Computed values

Within scalar-relativistic r2SCAN, a single gas-phase pair of neutral He and Ca atoms (lowest electronic state found, relative to the separated-atom limit) (remark: not checked against measurements) is found to have an interaction energy (2 Å apart) of 0.728 eV, an interaction energy (2.2 Å apart) of 0.521 eV, an interaction energy (2.4 Å apart) of 0.395 eV, an interaction energy (2.6 Å apart) of 0.304 eV, an interaction energy (2.8 Å apart) of 0.232 eV and an interaction energy (3 Å apart) of 0.173 eV.

Butanethiol adsorbed on hydroxylated (0001) surface of hexagonal La2O3 with 10.0 OH groups per nm² (1.20 nm² of surface per supercell) was studied in transition-state theory on rev-vdW-DF2//r2SCAN+rVV10 (remark: not checked against measurements; includes a rearrangement of the surface; the slab has a lower form; the surface has many forms, and lower ones may exist), where its Arrhenius activation energy of molecular desorption (250 °C) equals 0.61 eV, its log10 of the rate constant of molecular desorption in s⁻¹ (150 °C) equals 10.3, its log10 of the rate constant of molecular desorption in s⁻¹ (250 °C) equals 11.7 and its log10 of the rate constant of molecular desorption in s⁻¹ (350 °C) equals 12.7.

Within r2SCAN, an O atom (bonded to 1 In and 3 Ga; to 1 In and 2 Ga without the defect; 3.92 Å from the defect) at an O vacancy holding two H (charge +2; as one H on metal and a hydroxyl; the missing O was bonded to 2 Ga and 1 Zn; nearest metals Ga at 2.0 Å, Zn at 2.1 Å, Ga at 2.5 Å, Ga at 3.1 Å and In at 3.4 Å) in amorphous InGaZnO4 (remark: not checked against measurements; a learned potential made the glass; without the cell's charged background, about 0.2 eV higher per unit of positive charge; with the core hole its sign may differ) is found to have an initial-state O 1s binding-energy shift (relative to its element's mean in the defect-free film) of 0.43 eV and an initial-state O 1s binding-energy shift (relative to the same atom without the defect) of 0.54 eV.

The etch step (*O)2SiF(OH) + HF(g) → (*O)2SiF2 + H2O(g) (HF replacing OH) on α-quartz SiO2(0001) with a geminal silanol density of 9.7 nm⁻² (simulation box with 1.44 nm² in-plane area) was studied in r2SCAN+rVV10, where its highest occupied level of the slab (before the step, relative to vacuum) equals -8.19 eV, its lowest unoccupied level of the slab (before the step, relative to vacuum) equals -1.93 eV and its change in the cell's outward dipole (at the transition state, from the surface before the step) equals -0.07 e Å.

MoF3Cl2⁻(g) → MoF3Cl(g) + Cl⁻(g) was studied in ωB97M-V//ωB97X-D3(BJ) (remark: not checked against measurements), where its dissociation energy at 0 K equals 2.53 eV.

NH3 adsorbate on Al-terminated γ-TiAl (110) was studied in r2SCAN+rVV10//rev-vdW-DF2 (remark: the same calculation in rev-vdW-DF2 missed its lab check on binding energies; the slab's lower magnetic state isn't used), where its harmonic free energy of adsorption at 10 Pa (200 °C) equals 0.11 eV, its harmonic free energy of adsorption at 10 Pa (300 °C) equals 0.32 eV and its harmonic free energy of adsorption at 10 Pa (400 °C) equals 0.53 eV.

Within r2SCAN-D4//ωB97X-D3(BJ), the gas-phase electron-impact dissociative ionization e + SnH3(NH2) → SnH2(NH2)⁺ + H + 2e (remark: not checked against measurements) is found to have a thermochemical threshold energy at 0 K of 9.97 eV.

Within r2SCAN+rVV10, Hf0.75Zr0.25O2 in the polar orthorhombic phase (space group Pca2_1, No. 29) with uncompensated V_O on 1.56% of O sites (0 GPa, Hf24Zr8O63 quasirandom supercell, single configuration) (remark: not checked against measurements) is found to have a lattice constant a of 5.241 Å, a lattice constant b of 5.029 Å and a lattice constant c of 5.045 Å.

Within rev-vdW-DF2, RhF4* ⟶ RhF3* + F* at the Si-terminated (011) facet of RhSi (MnP structure type, lattice constants b < a < c) (remark: this method puts whole depositions too far uphill) is found to have a reaction energy (each species adsorbed separately) of -1.14 eV.

Ge_Al at the 1/2⟨110⟩ edge dislocation in Al [No. 225] (b = 1/2⟨110⟩, line direction ⟨112⟩, slip plane (111), defect spacing of 9.8 Å along the line) was studied in RPBE on PBEsol geometries (remark: the same calculation in r2SCAN missed its lab check), where its binding energy to the dislocation (positive if they attract) equals 0.15 eV.

Within PBE0-D3(BJ)//ωB97X-D3(BJ), the gas-phase dissociative electron attachment e⁻ + Ni(CO)2(SMe2) → Ni(CO)2⁻ + Me2S (remark: not checked against measurements; the double hybrid and the other functionals disagree) is found to have a thermochemical threshold energy at 0 K of 0.50 eV.

Within detailed balance with unit sticking on r2SCAN+rVV10//rev-vdW-DF2, AlH(CH3)2 adsorbed on Al/Ir-terminated IrAl(110) (remark: the same calculation in rev-vdW-DF2 missed its lab check on binding energies; a bond is so stretched that an adsorbate may be little more than its pieces) is found to have a log10 of the desorption rate constant in s⁻¹ (200 °C) of -16.6, a log10 of the desorption rate constant in s⁻¹ (300 °C) of -10.8 and a log10 of the desorption rate constant in s⁻¹ (400 °C) of -6.8.